Calculated properties

ordered Hf0.5Zr0.5O2 (space group #7), Ti substituting for Hf neighboring Ga substituting for Hf, polar orthorhombic phase, Hf and Zr in alternate (001) planes, charge 0, spin 1/2, about C1 symmetry, nucleus: Ti with 7 O at 1.85 to 2.38 Å, part of the defect, 1.85 Å from the atom with the most spin
functional: DD-PBE0 on HSE06 geometries
remark: a lower, rearranged state exists
net spin within the atom's Voronoi cell: -0.033 electrons

amorphous In-Ga-Zn oxide (In:Ga:Zn = 10:1:1), O atom (bonded to 3 In and 1 Zn; 3.91 Å from the defect) at interstitial H (charge -1; as H on metal; nearest metals In at 1.9 Å, In at 2.1 Å, Ga at 2.3 Å, Ga at 2.6 Å and In at 2.8 Å)
functional: HSE06 on r2SCAN geometries
remark: such values missed their lab check; a learned potential made the glass; usually not the lowest form at this charge
C_Q(¹⁷O): -2.74 MHz

cubic cadmium sulphide (space group #216), Te substituting for S, chemical potentials referenced to the elemental phases
functional: HSE06
remark: not checked against measurements
energy of defect formation with the Fermi level at the gap centre: 0.70 eV
most stable charge state with the Fermi level at midgap: 0.00 e
E_form at the VBM (q = +2): 0.63 eV
E_form at the VBM (q = 0): 0.70 eV

monoclinic HfO2(001) on amorphous SiO2, added F atom (bonded to 1 Si at 1.57 Å; 1.5 Å into the amorphous SiO2 from the interface) at an O vacancy with added 2 F (charge 0; 0.1 Å into the amorphous SiO2 from the interface) in a stack
functional: PBEsol ΔSCF on HSE06 geometries
remark: atoms' shifts narrowly missed their lab check; one small model of the interface; atoms move off their sites
core-level F 1s binding energy (from the valence band maximum of monoclinic HfO2, calibrated to one measured line): 684.26 eV

bare (0001)-oriented Ru, band of the skeletal bend at W bonded to five F and three Ru (mixed with the Ru-F stretch of F bonded to Ru and W; the lower in wavenumber of 2 such; one mode per cell) at the reacting site after the step WF6 → WF5* + F*, simulation cell of 1.0 nm²
functional: PBEsol
remark: such values missed their lab check in r2SCAN+rVV10; the product may have lower forms
ω_harm: 319 1/cm

Mo3Al (space group #223), Si substituting for Mo
functional: optB86b-vdW on r2SCAN geometries
remark: not checked against measurements
solution energy of Si relative to bulk Si and bulk Mo: 1.05 eV

the reaction CH3CCHC(CH2)O* → CH2CCHC(CH2)O* + H* on Ni/Si-terminated NiSi(010) (axes b < a < c)
functional: RPBE//rev-vdW-DF2
remark: not checked against measurements
ΔE_rxn (species adsorbed separately): 0.27 eV

gas-phase dissociative ionization e⁻ + VCpF → VCp + F⁺ + 2 e⁻
functional: ωB97M-V//ωB97X-D3(BJ)
remark: not checked against measurements
thermochemical onset at 0 K: 24.13 eV